Y-doped polar orthorhombic HfO2 (Pca2₁) with Y on 6.25% of cation sites and charge-compensating vacancies on 1.56% of O sites, (111) layer strained biaxially by +1%, random alloy modelled by a single Hf30Y2O63 SQS, no domain walls, long axis as 1 and polarization direction as 3, fluorite taken as the nonpolar reference by r2SCAN+rVV10 (remark: not checked against measurements) → elastic constant C44 89 GPa, elastic constant C55 78 GPa, elastic constant C66 118 GPa
amorphous InGaZnO4, O atom (bonded to 2 In and 1 Ga; to 3 In and 1 Ga without the defect; 3.47 Å from the defect) at interstitial H (charge -1; as a hydroxyl; nearest metals Ga at 2.4 Å, Ga at 2.6 Å, Zn at 2.9 Å, In at 2.9 Å and Zn at 3.0 Å) by r2SCAN (remark: such values missed their lab check; a learned potential made the glass; it may ionize in a larger cell; metals trap two of the electrons, and in HSE06 such forms are almost never as stable as charge +1; includes a lasting rearrangement of the glass) → quadrupole coupling C_Q of ¹⁷O 4.36 MHz, field-gradient asymmetry η 0.26